RPBE-D3//r2SCAN+rVV10 gives SiPh(OMe)3 adsorbed on amorphous SiO2 with 2.1 OSiMe3 and 2.1 OH per nm² (associative (non-dissociative) adsorption at 0.69 nm⁻²) (remark: not checked against measurements; distant slab atoms move, so it may depend on the cell's size; one small patch, and a learned potential made the glass; the surface is metastable, as it has a lower form) a binding energy to the surface (negative if bound) of -0.79 eV.
rev-vdW-DF2//r2SCAN+rVV10 gives tBuOH adsorbed on hydroxylated monoclinic ZrO2(-111), with 4.5 bridging OH per nm² (associative (non-dissociative) adsorption at 0.75 nm⁻²) (remark: not checked against measurements; a bond of the surface opens) a binding energy to the surface (negative if bound) of -1.21 eV.